First-principles data

At the r2SCAN level, a Nb substitutional on Hf in HfTiZr2O8 (I-42m) (1 in 5) (remark: doubtful) shows a largest spin moment on one atom of 0.531 μB.

At the PBE level, a neutral As vacancy in In3P2As (Cm) (30-atom cell) (remark: doubtful) shows a net spin moment of the cell of 0.237 μB and a largest spin moment on one atom of 0.027 μB.

At the LDA level, the (11-20) surface of CdHgSe2 (P3m1) (4.3 Å film) shows an ionization potential of 5.8 eV.

According to PBEsol+D3(BJ), a free-standing 2D crystal of SnSSe (C2/m) (2 layers) has an electron affinity of 5.4 eV.

At the PBE level, a Sb substitutional on As in Al3P2As (P3m1) (1 in 4) shows a substitution energy of 1.1 eV.

At the PBE level, a (10-10) film of TaW2 (about 8 Å thick ({211} on the underlying cubic axes), with Re for the outermost W) shows a mean distance to the nearest neighbour of 2.567 Å, a height between the outermost atoms of 6.057 Å and a distance from a replaced site to the nearest atom of the rest of the film of 2.515 Å.

At the PBE level, the (110) surface of L10 NiPt (P4/mmm) (5.8 Å film) shows a work function of 5.3 eV.

According to PBE, the (0001) surface of hcp Cd (P63/mmc) (22.6 Å film) (remark: doubtful: it includes the strain energy of another functional's geometry) has a surface energy of 0.2 J/m². Measurements on Cd (phase not stated) find a mean surface energy of 0.675 J/m² (563 to 573 K).

According to LAK, a (111) slab of potassium sulfide (K2S) (Fm-3m) (8.6 Å film) has an electron affinity of 1.0 eV.

At the PBE+D3(BJ) level, a free-standing 2D crystal of ε-indium monoselenide (P-6m2) (1 layer) shows a mean distance to the nearest neighbour of 2.662 Å, a height between the outermost atoms of 5.391 Å and a lattice constant a of 4.027 Å.

At the r2SCAN level, Ge substituting for P (site 2 of 2) in B5P3As2 (Imm2) (1 in 9) shows a lattice constant a of 3.287 Å, a lattice constant b of 16.45 Å, a lattice constant c of 4.645 Å, a mean distance from the doped site to its 4 nearest neighbours of 2.073 Å and a change in volume per atom of 0.992 %.

At the PBEsol level, the (100) surface of Au3CuSn4 (C2/m) (10.8 Å film) shows a mean distance to the nearest neighbour of 2.640 Å, a distance between the film's outermost nuclei of 10.17 Å and a shortest distance between two atoms of 2.560 Å.

According to rev-vdW-DF2, a free-standing 2D crystal of HfTaSe4 (P2/m) (2 layers) has a work function of 5.0 eV.

At the PBEsol level, a (001) slab of Ni3Sn2Sb2 (C2/m) (15.3 Å film) shows a density of states within about 0.2 eV of the Fermi level of 0.510 states/eV per atom.

At the PBEsol level, a (11-20) slab of InGaAlP3 (P3m1) (5.9 Å film) shows a surface energy of 0.9 J/m².

According to r2SCAN, neutral antisite C on the N sublattice (site 2 of 3) in Zr6CN5 (P2/m) (24-atom cell) has a density of states within about 0.4 eV of the Fermi level of 0.252 states/eV per atom.